Calculated properties

Q: What does DFT-r2SCAN give for W$_{3}$Mo (R$\bar{3}$m, no. 166)?
A: The elastic constant (C11) is 507 GPa, the elastic constant (C12) is 203 GPa, the elastic constant (C13) is 216 GPa, the elastic constant (C33) is 497 GPa, the elastic constant (C44) is 162 GPa and the elastic constant (C14) is 16.4 GPa.

Task: estimate the DFT-r2SCAN result for MoFe$_{2}$GaN (P4/mmm, no. 123).
Answer: elastic constant (C11) 383 GPa, elastic constant (C12) 144 GPa, elastic constant (C13) 95.7 GPa, elastic constant (C33) 478 GPa, elastic constant (C44) 80.7 GPa and elastic constant (C66) 111 GPa

Task: estimate the DFT-r2SCAN result for Sc$_{5}$Si$_{2}$Bi$_{2}$ (Cmce, no. 64).
Answer: elastic constant (C44) 33.1 GPa, elastic constant (C55) 53.5 GPa and elastic constant (C66) 34.6 GPa

Task: estimate the DFT-r2SCAN result for La$_{2}$Pt$_{4}$Al$_{3}$Ge (P$\bar{4}$m2, no. 115).
Answer: elastic constant (C11) 184 GPa, elastic constant (C12) 70.3 GPa, elastic constant (C13) 121 GPa, elastic constant (C33) 166 GPa, elastic constant (C44) 46.6 GPa and elastic constant (C66) 2.1 GPa

Q: What does DFT-r2SCAN give for Mg$_{3}$Ir$_{2}$Ag (P4/mmm, no. 123)?
A: The elastic constant (C11) is 177 GPa, the elastic constant (C12) is 101 GPa, the elastic constant (C13) is 83.5 GPa, the elastic constant (C33) is 164 GPa, the elastic constant (C44) is 72.7 GPa and the elastic constant (C66) is 94.3 GPa.

Task: estimate the DFT-r2SCAN result for Y2IrGe (P21/m).
Answer: elastic constant (C11) 139 GPa, elastic constant (C12) 88.4 GPa, elastic constant (C13) 57.7 GPa, elastic constant (C22) 128 GPa, elastic constant (C23) 96.6 GPa and elastic constant (C33) 123 GPa

Q: What does DFT-r2SCAN give for Mn$_{3}$Ir$_{5}$ (Cmmm, no. 65)?
A: The elastic constant (C11) is 381 GPa, the elastic constant (C12) is 182 GPa, the elastic constant (C13) is 174 GPa, the elastic constant (C22) is 415 GPa, the elastic constant (C23) is 165 GPa and the elastic constant (C33) is 396 GPa.

Task: estimate the DFT-r2SCAN result for Al$_{3}$O$_{3}$N (R$\bar{3}$m, no. 166).
Answer: elastic constant (C11) 461 GPa, elastic constant (C12) 141 GPa, elastic constant (C13) 96.9 GPa, elastic constant (C33) 516 GPa, elastic constant (C44) 137 GPa and elastic constant (C14) 52.5 GPa

Task: estimate the r2SCAN+rVV10 result for B2 barium selenide.
Answer: elastic constant (C11) 111 GPa, elastic constant (C12) 12.3 GPa and elastic constant (C44) 13.2 GPa

Q: What does DFT-r2SCAN give for Mg$_{2}$TaNbN$_{4}$ (P2/m, no. 10)?
A: The elastic constant (C46) is 5.2 GPa.

Task: estimate the DFT-r2SCAN result for Ba$_{5}$In (C2/m, no. 12).
Answer: elastic constant (C11) 19.9 GPa, elastic constant (C12) 6.5 GPa, elastic constant (C13) 2.9 GPa, elastic constant (C22) 22.9 GPa, elastic constant (C23) 6.8 GPa and elastic constant (C33) 16.0 GPa

Q: What does r2SCAN+rVV10 give for HfZrSe$_{4}$ (C2/m, no. 12)?
A: The elastic constant (C46) is -6.1 GPa.

Q: What does DFT-r2SCAN give for Rb$_{7}$NaSi$_{8}$ (Pa$\bar{3}$, no. 205)?
A: The elastic constant (C11) is 26.1 GPa, the elastic constant (C12) is 11.0 GPa and the elastic constant (C44) is 8.0 GPa.

Task: estimate the DFT-r2SCAN result for Sr$_{2}$Ag$_{2}$TeSeF$_{2}$ (P4mm, no. 99).
Answer: elastic constant (C11) 103 GPa, elastic constant (C12) 30.5 GPa, elastic constant (C13) 42.0 GPa, elastic constant (C33) 67.0 GPa, elastic constant (C44) 29.8 GPa and elastic constant (C66) 22.7 GPa

Q: What does r2SCAN+rVV10 give for RbFe$_{2}$Te$_{3}$ (Cmcm, no. 63)?
A: The elastic constant (C44) is 5.5 GPa, the elastic constant (C55) is 16.7 GPa and the elastic constant (C66) is 12.8 GPa.

Q: What does DFT-r2SCAN give for NbVW$_{6}$ (Cmmm, no. 65)?
A: The elastic constant (C11) is 496 GPa, the elastic constant (C12) is 182 GPa, the elastic constant (C13) is 184 GPa, the elastic constant (C22) is 451 GPa, the elastic constant (C23) is 224 GPa and the elastic constant (C33) is 448 GPa.

Q: What does DFT-r2SCAN give for Sr2RhPdIn4 (Amm2)?
A: The elastic constant (C44) is 25.6 GPa, the elastic constant (C55) is 27.4 GPa and the elastic constant (C66) is 50.6 GPa.

Q: What does DFT-r2SCAN give for Ba$_{3}$In$_{4}$Al$_{2}$ (C2/m, no. 12)?
A: The elastic constant (C44) is 24.5 GPa, the elastic constant (C55) is 25.6 GPa, the elastic constant (C66) is 23.0 GPa, the elastic constant (C15) is -5.2 GPa, the elastic constant (C25) is -5.6 GPa and the elastic constant (C35) is -7.5 GPa.

Task: estimate the r2SCAN+rVV10 result for PdAu$_{2}$F$_{6}$ (P$\bar{1}$, no. 2).
Answer: elastic constant (C45) -5.8 GPa, elastic constant (C46) -6.8 GPa and elastic constant (C56) 2.7 GPa

Q: What does DFT-r2SCAN give for Sr2AlTaO6 (P4/mmm)?
A: The elastic constant (C11) is 384 GPa, the elastic constant (C12) is 101 GPa, the elastic constant (C13) is 105 GPa, the elastic constant (C33) is 296 GPa, the elastic constant (C44) is 123 GPa and the elastic constant (C66) is 127 GPa.

Q: What does DFT-r2SCAN give for Cu$_{2}$ZrSn$_{2}$S$_{5}$ (C2/m, no. 12)?
A: The elastic constant (C44) is 30.6 GPa, the elastic constant (C55) is 17.1 GPa, the elastic constant (C66) is 33.3 GPa, the elastic constant (C15) is 5.0 GPa, the elastic constant (C25) is 3.3 GPa and the elastic constant (C35) is 3.0 GPa.

Task: estimate the DFT-r2SCAN result for CaCuGa (C2/m, no. 12).
Answer: elastic constant (C44) 29.4 GPa, elastic constant (C55) 29.2 GPa, elastic constant (C66) 33.2 GPa, elastic constant (C15) -2.5 GPa, elastic constant (C25) 12.4 GPa and elastic constant (C35) -10.2 GPa

Task: estimate the r2SCAN+rVV10 result for C$_{18}$H$_{18}$N$_{4}$NiO$_{6}$ (P$\bar{1}$, no. 2).
Answer: elastic constant (C45) -1.5 GPa, elastic constant (C46) -2.5 GPa and elastic constant (C56) 1.6 GPa

Task: estimate the DFT-r2SCAN result for SrLaGa$_{3}$ (Cmcm, no. 63).
Answer: elastic constant (C44) 39.0 GPa, elastic constant (C55) 43.8 GPa and elastic constant (C66) 34.0 GPa

Q: What does DFT-r2SCAN give for β-NbPt$_{3}$?
A: The elastic constant (C44) is 77.7 GPa, the elastic constant (C55) is 96.8 GPa, the elastic constant (C66) is 113 GPa, the elastic constant (C15) is 13.5 GPa, the elastic constant (C25) is -11.4 GPa and the elastic constant (C35) is -3.1 GPa.

Task: estimate the r2SCAN+U result for CrV(PO$_{4}$)$_{2}$ (P1, no. 1).
Answer: elastic constant (C45) 5.3 GPa, elastic constant (C46) 2.5 GPa and elastic constant (C56) 3.5 GPa

Q: What does r2SCAN+U give for Zn$_{2}$NiTa$_{2}$O$_{8}$ (C2/c, no. 15)?
A: The elastic constant (C44) is 77.0 GPa, the elastic constant (C55) is 52.3 GPa, the elastic constant (C66) is 33.5 GPa, the elastic constant (C15) is -2.1 GPa, the elastic constant (C25) is 1.8 GPa and the elastic constant (C35) is -1.0 GPa.

Task: estimate the r2SCAN+rVV10 result for PuHI$_{2}$ (R3m, no. 160).
Answer: elastic constant (C11) 78.5 GPa, elastic constant (C12) 17.1 GPa, elastic constant (C13) 7.0 GPa, elastic constant (C33) 32.3 GPa, elastic constant (C44) 7.4 GPa and elastic constant (C14) 1.6 GPa

Q: What does r2SCAN+rVV10 give for K$_{2}$LiAlBi$_{2}$ (Ibam, no. 72)?
A: The elastic constant (C44) is 9.5 GPa, the elastic constant (C55) is 19.2 GPa and the elastic constant (C66) is 10.8 GPa.

Task: estimate the DFT-r2SCAN result for CaMg$_{5}$S$_{6}$ (C2/m, no. 12).
Answer: elastic constant (C46) -1.4 GPa

Q: What does DFT-r2SCAN give for MnSb$_{2}$S$_{4}$ (Pnma, no. 62)?
A: The elastic constant (C11) is 43.5 GPa, the elastic constant (C12) is 25.9 GPa, the elastic constant (C13) is 16.8 GPa, the elastic constant (C22) is 91.9 GPa, the elastic constant (C23) is 21.2 GPa and the elastic constant (C33) is 33.2 GPa.

Task: estimate the r2SCAN+U result for Mg$_{2}$Ta$_{2}$VO$_{8}$ (C2/c, no. 15).
Answer: elastic constant (C44) 79.4 GPa, elastic constant (C55) 64.2 GPa, elastic constant (C66) 65.4 GPa, elastic constant (C15) 15.1 GPa, elastic constant (C25) -1.5 GPa and elastic constant (C35) 33.0 GPa